Calculated properties

r²SCAN+rVV10 gives AgClF (Pmmn) a theoretical least direct gap of 0.81 eV.
r²SCAN+rVV10 gives the mercury gold sulfide HgAu2S2 (P41) a theoretical least direct gap of 1.92 eV.
r²SCAN+rVV10 predicts that the thallium yttrium sulfide Tl5YS4 (P2/m) has a theoretical least direct gap of 1.39 eV.
HSE06 predicts that the barium palladium sulfide BaPdS2 (Cmcm) has a theoretical least direct gap of 1.15 eV.
HSE06 gives elpasolite Cs2NaBiF6 (Fm-3m) a theoretical least direct gap of 6.72 eV.
HSE06 gives the copper scandium sulfide Cu3ScS3 (P21/m) a theoretical least direct gap of 0.76 eV, a density of 4.67 g/cm³ and an energy above competing phases of 37 meV/atom. Experimentally, Cu3ScS3 (trigonal, P-3) has a band gap of 1.86 eV (thermal gap from conductivity).
rev-vdW-DF2 predicts that Si3I6Cl2 (C2) has a theoretical least direct gap of 1.54 eV.
HSE06 predicts that the lutetium zinc oxide Lu2ZnO4 (Fd-3m) has a theoretical least direct gap of 4.15 eV and a density of 8.38 g/cm³.
HSE06 predicts that Li7Si2O6(AsO4) (Pmn21) has a theoretical least direct gap of 6.85 eV.
HSE06 predicts that Rb2AgFeF6 (Fm-3m) has a theoretical least direct gap of 3.77 eV and a density of 4.44 g/cm³.
PBE gives the lithium telluride Li2Te (P4/nmm) a theoretical least direct gap of 2.39 eV.
HSE06 predicts that double perovskite Ba2YSbO6 (Fm-3m) has a theoretical least direct gap of 5.83 eV, a density of 6.48 g/cm³ and an energy above competing phases of -95 meV/atom.
HSE06 predicts that the tungsten oxide WO3 (P212121) has a theoretical least direct gap of 3.54 eV. Experimentally, WO3 (P21/c) has a smallest direct gap of 3.5 eV (direct optical gap, photoelectrochemical).
HSEsol gives the rubidium lithium aluminum selenide RbLiAl2Se4 (P31) a theoretical least direct gap of 3.73 eV and a density of 3.70 g/cm³.
HSE06 gives the cesium rubidium telluride CsRbTe (F-43m) a theoretical least direct gap of 3.00 eV.
r²SCANh predicts that the calcium holmium sulfide CaHo2S4 (Pnma) (remark: 4f levels left out) has a theoretical least direct gap of 2.47 eV.